Computed values

When Ir1 Mo1 O5 (Pmma) (applied [001]–[010] shear of +3.6%) is calculated with PBEsol, the computed band gap E_g is 0.00 eV.
We ran rev-vdW-DF2 on ordered SnS0.5Se0.5 (Amm2) ((001) plane strained biaxially by -3%) (remark: doubtful) and found that its computed band gap E_g is 0.00 eV.
We ran HSE06@PBE on Cd1 O2 Sn1 (P4mm) (keeping the MgSnO2 lattice) and found that its computed band gap E_g is 1.02 eV.
We ran HSE06@PBE on Al2 Ga2 Ge1 O8 (C2/m) (P = 6 GPa) and found that its computed band gap E_g is 5.17 eV.